DFT results

| Crystal | Space group | Case | Functional | Remark | Result |
|---|---|---|---|---|---|
| bare Mo(110) | - | reaction Mo(CO)6 → Mo(CO)5* + CO* at a full inhibitor layer of 1,3-dimethylimidazol-2-ylidene (bound by IMe → C5H7N2* + ½ H2; 2.6 per nm²), 1.54 nm² cell, gas at 10 Pa | transition-state theory on rev-vdW-DF2//r2SCAN+rVV10 | not checked against measurements; an unconfirmed saddle; the inhibitors move aside, over an unknown barrier; with estimated vibrations | Arrhenius activation energy of the reaction from the adsorbed state (250 °C) 1.47 eV; log10 of the rate constant of the reaction from the adsorbed state in s⁻¹ (250 °C) -5.2; log10 of the reverse rate constant in s⁻¹ (250 °C) -9.6; log10 of the reaction probability per collision (250 °C) -18.3 |
| B1-phase Al0.83Sc0.17N with Gd occupying 2.08% of cation sites | - | fully relaxed, single Al39Sc8GdN48 SQS | r2SCAN+rVV10 | this method missed its lab check | energy relative to the wurtzite phase 238.0 meV per formula unit |
| β-Si3N4 | P63/m | B on N's site, 2c (on the threefold axis) N site, neutral, B relaxed off the site, 1e20 defects/cm³, averaged over directions | r2SCAN + T-matrix and Boltzmann transport | this method missed its lab check; this method makes the pure crystal's conductivity far too high | lattice thermal conductivity at 300 K (free paths limited by boundaries to 20 nm) 19.7 W/(m K); lattice thermal conductivity at 300 K (free paths limited by boundaries to 100 nm) 42.8 W/(m K); lattice thermal conductivity at 300 K (free paths limited by boundaries to 1000 nm) 85.7 W/(m K) |
| GaAl7N8 | Cm | interstitial Si, an ordered alloy, in the growth that favours it most, with chemical potentials relative to the elements of -1.24 eV for Si | r2SCAN with HSE06 band edges | a lower state may be missing; an unsure finite-size correction; not checked against measurements | formation energy with Fermi level at valence band top (charge +4) -0.99 eV; formation energy with Fermi level at valence band top (charge +3) 1.72 eV; formation energy with Fermi level at valence band top (charge +2) 3.48 eV; formation energy with Fermi level in mid gap 8.71 eV |
| bare Ta(110) | - | ordered monolayer of the phosphonic acid C18H39O3P (R-PO(OH)2 → RPO3H* + ½ H2, R = octadecyl), 3.72 molecules per nm², 2 per cell | r2SCAN+rVV10 on rev-vdW-DF2 geometries | not checked against measurements | reaction energy per molecule (from the uncoated surface and the gas, negative if favourable) -4.91 eV; work function of the uncoated surface 5.00 eV |
| amorphous Ga2O3 | - | O atom (bonded to 3 Ga at 1.85 to 2.01 Å) (the higher in coupling of 2 such), defect-free, melt-quenched sample 2 | r2SCAN meta-GGA | such values missed their lab check; a learned potential made the glass | quadrupole coupling C_Q of ¹⁷O 4.84 MHz; field-gradient asymmetry η 0.50 |
| C at the coincidence interface of Cu(111) with two sheets of graphene | - | area per solute 0.66 nm², commensurate at 12:13 surface cells, twist angle of 16.1°, in-plane strains of -1.5% and -1.5% in the graphene | rev-vdW-DF2 | the same calculation in r2SCAN missed its lab check; an idealized interface, with no sites tried inside the graphene | Rice-Wang change in the work of separation per solute atom (negative if embrittling) (solute on the Cu fracture surface) -0.02 eV |
| polar Pca2₁ phase of Hf0.5Zr0.5O2 with 18.8 cat.% Dy and compensating vacancies on 4.69% of O sites | - | 0 GPa, Hf13Zr13Dy6O61 quasirandom supercell, single configuration, single domain, 1-axis on the long axis, 3-axis on the polarization vector as defined from cubic fluorite | DFT-LDA | not checked against measurements; the polar phase is strongly distorted; a more distorted form of the stress-free polar phase is lower; uncertain, as one strain is very soft; functionals disagree widely | piezoelectric constant d33 -2.5 pm/V |
| M-phase (P21/c) ZrO2 (001) film with 12 layers of metal ions and vacuum on both sides | - | adsorbate-free | r2SCAN on r2SCAN+rVV10 geometries | not checked against measurements | surface energy (mean of both faces) 1.58 J/m²; energy relative to the bulk monoclinic (P21/c) phase 221.3 meV per cation; magnitude of the difference between its faces' vacuum levels 0.00 eV |
| amorphous SiO2 with 4.1 OH/nm² | - | (cyclopentadienyl)tris(dimethylamido)hafnium adsorbed on a full inhibitor layer of pivalic acid (bound by tBuCOOH + OH* → C5H9O2* + H2O; 2.8 per nm²), supercell area of 1.45 nm² | HSE06-D3(BJ)//r2SCAN+rVV10 | not checked against measurements; one patch of a glass that a learned potential made; the slab has a lower form | molecular adsorption energy (negative if bound) -0.95 eV |
| BaIr2P2 | I4/mmm | r2SCAN structure | r2SCAN meta-GGA | - | ballistic conductance per area (across the (001) plane) 0.468 ×10¹⁵ S/m²; ballistic conductance per area (across the (100) plane) 0.504 ×10¹⁵ S/m²; ballistic conductance per area (across the (110) plane) 0.500 ×10¹⁵ S/m²; ballistic conductance per area (across the (101) plane) 0.506 ×10¹⁵ S/m²; ballistic conductance per area (across the (111) plane) 0.503 ×10¹⁵ S/m² |
| dissociation of adsorbed CHCCHCCH into adsorbed CHCCHCC and H on Ru(0001) | - | - | RPBE//rev-vdW-DF2 | not checked against measurements | reaction energy (each species adsorbed separately) 0.11 eV |
| O vacancy with added N near the interface of orthorhombic Hf0.5Zr0.5O2(100) on amorphous SiO2 | - | 0.3 Å from interface 1, on the orthorhombic Hf0.5Zr0.5O2 side | HISS | one site in one model; not checked against measurements | binding energy (positive if bound) relative to a free N atom (charge 0 before and after) 5.24 eV; binding energy (positive if bound) relative to a free N atom (charge -1 before and after) 8.13 eV; binding energy (positive if bound) relative to a free N atom (Fermi level at mid-gap of orthorhombic Hf0.5Zr0.5O2) 2.99 eV; binding energy (positive if bound) relative to a free N atom (Fermi level at the CBM of orthorhombic Hf0.5Zr0.5O2) 7.48 eV |
| amorphous In-Ga-Zn-O (In:Ga:Zn = 1:2:1) | - | O atom (bonded to 1 In and 2 Ga; 2.74 Å from the defect) at an O vacancy holding one H (charge -1; as H on metal; the missing O was bonded to 3 Ga; nearest metals In at 1.6 Å, Zn at 1.7 Å, In at 2.6 Å, Ga at 2.7 Å and Zn at 3.9 Å) | r2SCAN meta-GGA | such values missed their lab check; a learned potential made the glass; metals trap two of the electrons, and in HSE06 such forms are almost never as stable as charge +1 | quadrupole coupling C_Q of ¹⁷O 5.24 MHz; field-gradient asymmetry η 0.11 |
| adsorbed CH3CH2CH2CH3 on Al/Ni-terminated NiAl(110) | - | - | r2SCAN+rVV10//rev-vdW-DF2 | the same calculation in rev-vdW-DF2 missed its lab check | adsorption energy (negative if bound) -0.37 eV; formation energy (against CH4(g) and H2(g)) 1.84 eV |
| gas-phase dissociative ionization e⁻ + AsMe2(NHMe) → AsMe(NHMe)⁺ + CH3 + 2 e⁻ | - | - | ωB97M-V//ωB97X-D3(BJ) | not checked against measurements | thermochemical threshold energy at 0 K 9.14 eV |
| amorphous HfO2 with 6.7 OH groups/nm² | - | Cl atom (bonded to Mo) of intact adsorbed MoO2Cl2, surface coverage 0.84 nm⁻² | HSE06 ΔSCF on r2SCAN+rVV10 geometries | not checked against measurements; one small patch, and a learned potential made the glass | core-level Cl 2p3/2 binding-energy shift (relative to Cl bonded to Mo in gaseous MoO2Cl2) -2.89 eV |
| gaseous OsF5⁺ | - | triplet, cation of: osmium pentafluoride | ωB97X-D3(BJ) | - | zero-point energy 0.346 eV; lowest harmonic wavenumber 170 cm-1; highest harmonic wavenumber 834 cm-1 |
| reaction GaCl(OH2)(g) + e⁻ → GaCl⁺(g) + H2O(g) + 2e⁻ | - | - | CCSD(T)//ωB97X-D3(BJ) | not checked against measurements | thermochemical threshold energy at 0 K 10.20 eV |
| AlTiN2 | #141 | interstitial Na diffusion, alloy with ordered site occupancies | optB86b-vdW on r2SCAN geometries | not checked against measurements; a lower, disordered structure isn't counted | migration barrier (along [001]) 1.19 eV; migration barrier (in all three dimensions) 1.31 eV; solution energy at the highest saddle (against bulk Na) 10.30 eV; energy of the true interstitial above the lowest form, where it takes a host atom's site 1.00 eV; migration barrier as a true interstitial, never resting on a host atom's site 0.18 eV |
| trisilylamine adsorbed on hydroxylated wurtzite ZnO(10-10), with 3.0 terminal OH, 3.0 bridging OH and 3.0 H2O per nm² | - | intact molecule, surface coverage 0.75 nm^-2 | r2SCAN+rVV10 | at best metastable, as a reacted form is lower in r2SCAN+rVV10 | deformation energy of the surface 0.02 eV; deformation energy of the adsorbate 0.04 eV; interaction energy of the deformed adsorbate and surface -0.68 eV; nonlocal dispersion term of the adsorption energy -0.38 eV |
| InGaZnO4 (amorphous, low density, 5.53 g/cm³) | - | O atom (bonded to 1 In, 1 Ga and 2 Zn at 1.91 to 2.24 Å), defect-free, melt-quenched sample 2 | LAK on r2SCAN geometries | such values missed their lab check; a learned potential made the glass | quadrupole coupling C_Q of ¹⁷O -1.83 MHz |
| Tl2Pd3S2 | #166 | r2SCAN-relaxed structure | LAK | - | mean Fermi velocity 4.04 ×10⁵ m/s |
| thermal ALD of RuAl on Al-terminated RuAl(100) from [RuCl2(CO)3]2, then Al(CH3CH(CH2)CH3)3 | - | doses: 10 Pa for 2 s then 100 Pa for 10 s, with 5 s purges | a mean-field microkinetic model on optB88-vdW//rev-vdW-DF2 (worse than guessing on published processes) | this model missed its lab check; growth from the precursor alone may be false; the model has no sink for the precursor's carbon, so any that stays limits growth; no growth of RuAl, with solid C favoured; that may be false, as this functional puts deposition too far uphill; the co-reactant alone keeps depositing its own metal | net Al growth per cycle (100 °C) 0.00 atoms/nm²; net Ru growth per cycle (100 °C) 0.00 atoms/nm²; net Al growth per cycle (200 °C) 0.00 atoms/nm²; net Ru growth per cycle (200 °C) 0.00 atoms/nm² |
| ZnTe | #216 | H-H pair (H_i–H_i), minimum-energy configuration at every charge state | r2SCAN meta-GGA | not checked against measurements | relaxation volume (charge 0) 6.5 Å³; slope of the formation energy with tensile biaxial strain in the (001) plane (charge 0, minimum over orientations) -23 meV/%; slope of the formation energy with tensile biaxial strain in the (001) plane (charge 0, maximum over orientations) -16 meV/%; slope of the formation energy with tensile strain under uniaxial stress along [110] (charge 0, minimum over orientations) -11 meV/%; slope of the formation energy with tensile strain under uniaxial stress along [110] (charge 0, maximum over orientations) -8 meV/% |
| the gas-phase dissociative ionization e⁻ + SiF2(SH) → SiF(SH)⁺ + F + 2 e⁻ | - | - | PBE0-D3(BJ)//ωB97X-D3(BJ) | not checked against measurements | thermochemical threshold energy at 0 K 13.88 eV |
| otherwise H-terminated Si(001)-2×1 | - | band of the scissor of GeH2 bonded to two Si (one mode per cell) at the reacting site before the step Cl* + H* → HCl(g) (with one atom from each of two neighbouring top atoms that aren't dimerised (SiH-Cl and GeH-H); each site atom also has an outer H), simulation cell of 2.4 nm² | DFT (PBEsol) | not checked against measurements | infrared intensity (per cell, field normal to the surface) 12 km/mol |
| amorphous In-Ga-Zn-O (In:Ga:Zn = 1:3:6) | - | In atom (neighbours O at 2.08, 2.15, 2.18, 2.24, 2.27 and 2.28 Å; nearest metal Ga at 3.01 Å; 4.54 Å from the defect) at an O vacancy (charge +1; the missing O was bonded to 1 Ga and 3 Zn; nearest metals Zn at 2.1 Å, Zn at 2.2 Å, Zn at 2.5 Å, Ga at 2.5 Å and Ga at 3.1 Å) | HSE06 on r2SCAN geometries | not checked against measurements; a learned potential made the glass; this method's Ga and In couplings were 30 to 70% too small in two measured radicals; the isotropic part lacks core polarization; this form is never the stable one in HSE06 | isotropic ¹¹⁵In hyperfine coupling -16.0 MHz; principal ¹¹⁵In hyperfine value (smallest in size) -15.0 MHz; principal ¹¹⁵In hyperfine value (middle in size) -15.9 MHz; principal ¹¹⁵In hyperfine value (largest in size) -17.0 MHz |
| amorphous In-Ga-Zn-O (In:Ga:Zn = 1:1:4) | - | O atom (bonded to 4 Zn; to 1 In and 3 Zn without the defect; 3.55 Å from the defect) at an O vacancy holding one H (charge +1; as H on metal; the missing O was bonded to 4 Zn; nearest metals Zn at 2.0 Å, Zn at 2.0 Å, Zn at 2.0 Å, Zn at 3.0 Å and Zn at 3.4 Å) | r2SCAN meta-GGA | such values missed their lab check; a learned potential made the glass | quadrupole coupling C_Q of ¹⁷O -1.47 MHz; field-gradient asymmetry η 0.61 |
| the gas-phase dissociative electron attachment e⁻ + C6F14 → CF3CF2CFCF2CF2CF3 + F⁻ | - | parent molecule: perfluorohexane | PBE0-D3(BJ)//ωB97X-D3(BJ) | not checked against measurements | thermochemical threshold energy at 0 K 1.39 eV |
| organosilicate glass (SiCOH) with CH2 as a quarter of its bridges (modelled as Si32C16O48H32) | - | reaction Si-C + HF → Si-F + H-C of one molecule with one Si-C bond, at one 1.86 Å bond picked as typical, with the attacked Si bonded to 2 O and 2 C, and the leaving C to 2 H and 2 Si at angles of 107°, 110° and 115° to the bond | r2SCAN on r2SCAN+rVV10 geometries | barely checked against measurements; the glass is a bond-switching model; probably about 0.2 eV too low, to judge by coupled cluster on molecules | transition-state energy (relative to the free gas and the empty glass) 1.64 eV; activation barrier (from the molecule's lowest state beside the bond) 2.03 eV |
| gaseous GeMe3(OCH2CF3) | - | name: trimethyl(2,2,2-trifluoroethoxy)germane | B2GP-PLYP-D3(BJ)//ωB97X-D3(BJ) | not checked against measurements; the ion is at best metastable | anion vertical detachment energy 1.37 eV |